When GaN [P63mc] (wurtzite structure, in shear on (10-10) along [-12-10], other stresses relaxed) is calculated with HSE06 on r²SCAN geometries (remark: on a coarse k-mesh that may miss the band edges), the band-gap energy at the highest point of the r2SCAN stress–strain curve is 2.34 eV.